## wolfram (space group Im$\bar{3}$m), under [100] uniaxial tensile stress
r²SCAN results
bond length d of the most stretched W–W pair at a tensile strain of 12.5%: 3.563 Å
bond length d of the most stretched W–W pair at a tensile strain of 15%: 3.642 Å
bond length d of the most stretched W–W pair at a tensile strain of 17.5%: 3.721 Å
bond length d of the most stretched W–W pair at a tensile strain of 20%: 3.800 Å